Simulation summary

With rev-vdW-DF2, we obtain for P out-diffusion at the Pd(100) surface (phosphorus at 1.6 atoms per nm², moving from its lowest energy minimum at depths of 2.15 to 4.3 Å to its lowest at depths up to 2.15 Å) (remark: not checked against measurements; the saddle leads to a state with a displaced host atom) an attempt frequency at 300 °C of 8.4e+12 s⁻¹.